PtZn₈Te₇ (F4̄3m, No. 216)
functional: r²SCAN
average volume per atom: 27.7 Å³ per atom

CaTl₄Te₃ (I4/mcm, No. 140)
functional: r²SCAN+rVV10
average volume per atom: 31.8 Å³ per atom